DFT-r2SCAN predicts that a carbon atom occupying a nitrogen lattice site (site 1 of 6) in In<sub>2</sub>Ga<sub>3</sub>YN<sub>6</sub> in P3m1 (dopant: C, 16.7%) (remark: doubtful) has a net μ<sub>spin</sub> per cell of 0.358 μB and a maximum site-projected spin moment of 0.177 μB.

PET-MAD-S 1.6+D3(BJ) (machine-learned potential) gives BaSrBi in Imm2 a bulk modulus of 26 GPa.

DFT-r2SCAN predicts that Ni<sub>6</sub>AsP<sub>2</sub> in P-6 (remark: doubtful: it includes the strain energy of another functional's geometry) has an E<sub>f</sub> of -0.43 eV/atom.

DFT-PBE gives ordered SrTi<sub>0.5</sub>Zr<sub>0.5</sub>O<sub>3</sub> in P4/mmm a computed VBM–CBM gap of 2.43 eV.